DFT results

Task: estimate the HSE06 on r²SCAN geometries result for a surplus Ru atom in BPSG with three B and two P atoms per 14 Si atoms (charge +2, Fermi level at mid-gap, mean over cells' lowest sites) (remark: not checked against measurements; the glass is a bond-switching model).
Answer: solution energy (against a free Ru atom) -1.13 eV

Task: estimate the CCSD(T)//ωB97X-D3(BJ) result for the O-loss channel forming MoO⁻ in DEA to gaseous MoO2 (remark: not checked against measurements; some of this molecule's thresholds have a large triples correction; a ground state's spin is unsure).
Answer: thermochemical threshold energy at 0 K 5.24 eV

Q: What does rev-vdW-DF2 give for a substitutional P atom in the top layer of W(110) (remark: this method missed its lab check on pure metals)?
A: The substitution energy (P taken from gaseous PH3 minus 3/2 H2, W returned to solid W) is -1.51 eV and the segregation energy (from the like site 4.4 Å deep, negative if this site is favored) is -2.41 eV.

Task: estimate the B3LYP-D4/C-PCM result for the first intermediate in the aqueous cleavage of the Ge-Ge bond of Ge(OH)3-GeH3 (a cluster model of germanium) by water (3 further explicit waters, in pure water, associative path; at this point: adduct).
Answer: Ge-Ge distance (bond to the leaving group) 2.444 Å

Q: What does rev-vdW-DF2//r²SCAN+rVV10 give for the reaction Si2H6(g) → SiH3* + SiH3* (dissociative adsorption) at the two atoms of one dimer (bare Si and bare Si) on Cl/Si(001)-(2×1), Cl-covered everywhere but the reaction site (2.36 nm² cell) (remark: not checked against measurements)?
A: The adsorption energy before reaction (negative if bound) is -0.67 eV and the reaction energy (from the separated reactants to the product) is -2.47 eV.

Task: estimate the PBEsol + Landauer transport result for the Σ5 (201) twin boundary in B20 CoSi (remark: the same calculation in r2SCAN missed its lab check on pure metals' clean boundaries; sensitive to the cell, as the crystal has few channels; its magnetic state is unsure).
Answer: specific resistance 36.5 fΩ m², mean electron reflection probability 73.3 % and Landauer conductance per area 0.02005 ×10¹⁵ S/m²

Task: estimate the r2SCAN result for Re_Si in alpha-quartz SiO2 in P3221, no. 154 (net spin 1 μB at charge 0 and 2 μB at charge -1, in a metastable form at charge -1).
Answer: mass-weighted displacement ΔQ between the charge states (0/-1) 2.96 amu^½ Å and largest displacement of an atom between the charge states (0/-1) 0.32 Å

Task: estimate the r²SCAN+rVV10 result for the reaction C6H11O* + H2 → C6H12O + H* at a full inhibitor layer of 3-hexyne (bound by hexyne + H* → C6H11*; 2.8 per nm²) on Cu2O(100) with 5.6 bridging OH per nm² (a model of copper's native oxide) (1.43 nm² cell) (remark: this method missed its lab check on layers' densities and losses; the gaseous product is hardly bound there).
Answer: reaction energy (from the separated reactants to the adsorbed products) 0.80 eV

Task: estimate the rev-vdW-DF2//r²SCAN+rVV10 result for the reaction H* + Br* → HBr(g) (recombinative desorption) at neighbouring atoms of two dimers in one row (Si-H and Ge-Br) on H/Si(001)-(2×1), H-covered everywhere but the reaction site (2.36 nm² cell) (remark: r2SCAN+rVV10 missed its lab check on barriers; no saddle was found).
Answer: activation barrier 2.77 eV

Q: What does PBEsol give for randomly distributed substitutional Ni on Al sites in Ni2Al3 in P-3m1, no. 164 (3.0 per 100 lattice sites, or 5% of the Al sites)?
A: The shortest distance from Ni to the nearest Ni is 2.37 Å, the shortest distance from Ni to the nearest Al is 2.31 Å and the shortest distance from Al to the nearest Al is 2.67 Å.

Task: estimate the LDA + Kubo-Greenwood on PBEsol geometries result for chemical (antisite) disorder in MoSi2 in I4/mmm, no. 139 (long-range order parameter 0.76, where 1 is ordered and 0 random, atoms at rest, averaged over directions) (remark: not checked against measurements; the true value may be far higher, owing to localization; the host has few or slow carriers, so it may be off severalfold; run without spin, though such a defect may be magnetic).
Answer: residual resistivity 395 μΩ cm

Q: What does r2SCAN give for an O atom (bonded to 4 Zn; 3.92 Å from the defect) at interstitial H (charge +1; as a hydroxyl; nearest metals Zn at 2.3 Å, Zn at 2.3 Å, Zn at 2.5 Å, Zn at 2.5 Å and In at 2.6 Å) in amorphous In-Zn oxide (In:Zn = 1:3) (remark: such values missed their lab check; a learned potential made the glass)?
A: The quadrupole coupling C_Q of ¹⁷O is 4.02 MHz and the field-gradient asymmetry η is 0.31.